{"formula": "Q³ α-cristobalite SiO₂(101) surface (4.9 SiOH nm⁻²)", "case": "band of the Si-O stretch of OH bonded to Si (mixed with the bend of OH bonded to Si; motion of the slab's own bonds; the lower in wavenumber of 2 such; 2 modes per cell) at the reacting site before the step B-O-H* + Hf(NMe2)4 → B-O-Hf(NMe2)3* + HNMe2 (earlier: BCl3 binds at O-H and loses Cl as HCl, then H2O replaces the grafted group's Cl with OH, releasing HCl (twice)), cell covering 1.6 square nanometres", "xc": "DFT (PBEsol)", "remark": "such values missed their lab check in r2SCAN+rVV10", "intensity-weighted ⟨ν̃_harm⟩ [cm^-1]": 934}